Calculated properties

Formula; Symmetry; Theory; Result
PtPdSi₄; P4/mmm; HSE; density of states within about 0.2 eV of the Fermi level 0.215 states/eV per atom
Mg4TiAg; P4/mmm; GGA-PBEsol; "resistivity times mean free path, ρλ (in the basal plane) 11.19 10⁻¹⁶ Ω m²; resistivity times mean free path, ρλ (along c) 36.90 10⁻¹⁶ Ω m²; Poisson's ratio (Hill average) 0.255; longitudinal speed of sound in a polycrystal 5.240 km/s; transverse speed of sound in a polycrystal 3.006 km/s; elastic Debye temperature 369.9 K"